We ran DFT (r2SCAN) on the strontium chromium uranium nitride SrCrU$_2$N$_5$ (Immm) and found that its energy above hull is 28 meV/atom, its cohesive energy is 5.86 eV/atom, its density is 9.42 g/cm³ and its formation energy with spin-orbit coupling is -1.429 eV/atom.
When the yttrium zirconium arsenide YZrAs$_2$ (P4/mmm) is calculated with DFT (r2SCAN), the resistivity times mean free path along worst axis is 16.9 ×10⁻¹⁶ Ω m².
We ran DFT (r2SCAN) on the Mn-Pd-Cu compound Mn$_2$Pd$_6$Cu (Fmmm) and found that its electrons per atom (filled shells, Mn 3d) is 5.4, its band centre from the Fermi level (filled shells, Mn 3d) is -3.03 eV, its electrons per atom (filled shells, Pd 4d) is 9.4, its band centre from the Fermi level (filled shells, Pd 4d) is -2.65 eV, its electrons per atom (filled shells, Cu 3d) is 9.8 and its band centre from the Fermi level (filled shells, Cu 3d) is -2.33 eV.
When the strontium zinc manganese fluoride SrZn$_2$MnF$_8$ (I$\bar{4}$) is calculated with r2SCAN+U, the hole mass (in the ab plane) is 8.9 m_e.
When HfZr2 (P-62m) is calculated with DFT (r2SCAN), the resistivity times mean free path along worst axis is 18.1 ×10⁻¹⁶ Ω m².
When the Hf-Fe-Ni compound Hf$_2$FeNi$_9$ (P4/mmm) is calculated with DFT (r2SCAN), the mean Bader charge (Hf) is 1.59 e, the mean Bader charge (Fe) is 0.55 e and the mean Bader charge (Ni) is -0.42 e.
When TiV4Mo3 (P4/mmm) is calculated with DFT (r2SCAN), the mean Bader charge (Ti) is 0.98 e, the mean Bader charge (V) is 0.45 e and the mean Bader charge (Mo) is -0.92 e.
When the Sc-Ru compound Sc$_5$Ru (C2/m) is calculated with DFT (r2SCAN), the mean Bader charge (Sc) is 0.64 e and the mean Bader charge (Ru) is -3.21 e.